First-principles data

## CaRuFeSi$_2$ in I$\bar{4}$m2, neutral silicon vacancy defect (VSi), 25-atom cell, chemical potentials of the pure elements
r²SCAN results
formation energy: 2.1 eV

## Ti$_2$GaC in R$\bar{3}$m, neutral gallium antisite on the carbon site (GaC), 28-atom cell, chemical potentials of the pure elements
GGA-PBEsol results
formation energy: 4.7 eV

## PbGe$_2$Br$_6$ in R$\bar{3}$m, neutral germanium vacancy defect (VGe), 36-atom cell, chemical potentials of the pure elements
DFT-LDA results
remark: doubtful: it includes the strain energy of another functional's geometry
formation energy: 2.8 eV

## RhCu2Al3 in P-3m1, neutral N interstitial, 36-atom cell, from the pure elements
DFT-LDA results
remark: doubtful: it includes the strain energy of another functional's geometry
formation energy: -0.2 eV

## ScNbSi in P4/nmm, neutral niobium vacancy defect (VNb), 24-atom cell, chemical potentials of the pure elements
PET-MAD-S 1.6 (machine-learned potential) results
formation energy: 2.1 eV

## Sr2IrAuIn4 in Amm2, neutral In vacancy (12-fold site), 32-atom cell, from the pure elements
HSE results
remark: doubtful: it includes the strain energy of another functional's geometry
formation energy: 1.8 eV

## In$_7$P$_3$As$_4$ in Imm2, neutral interstitial copper (Cu$_\text{i}$), 28-atom cell, chemical potentials of the pure elements
HSE results
remark: doubtful: it includes the strain energy of another functional's geometry
formation energy: 1.7 eV

## SrAgIn$_2$ in Cmcm, neutral silver vacancy defect (VAg), 32-atom cell, chemical potentials of the pure elements
r²SCAN results
formation energy: 0.9 eV